Simulation summary

amorphous phase of LaAlO$_3$, reaction Al-O + H2S → Al-SH + H-O of one molecule with one Al-O bond, local environment of one typical 1.72 Å bond: 4 O around the attacked Al, 1 Al and 2 La around the leaving O, whose remaining bonds make 127° and 127° with that bond
functional: PBE0-D3(BJ) on r²SCAN+rVV10 geometries
remark: a learned potential made the glass; the molecule falls apart with no barrier; the attacked bond doesn't fully break
calculated HOMO–LUMO gap of the product cell at Γ: 5.92 eV

amorphous phase of Zn$_2$SiO$_4$, reaction Si-O + NH3 → Si-NH2 + H-O of one molecule with one Si-O bond, breaking one 1.65 Å bond picked to give a low-energy product, where the target Si has 4 bonds to O and the outgoing O has 1 to Si and 2 to Zn, the breaking one meeting the others at 119° and 123°
functional: r²SCAN+rVV10
remark: a learned potential made the glass
calculated Γ-point band gap of the cell before the molecule is introduced: 2.74 eV
calculated E$_g$(Γ) of the cell in the reactant complex: 2.65 eV
calculated gamma-point energy gap of the simulation cell at the TS geometry: 2.56 eV
calculated HOMO–LUMO gap of the product cell at Γ: 2.63 eV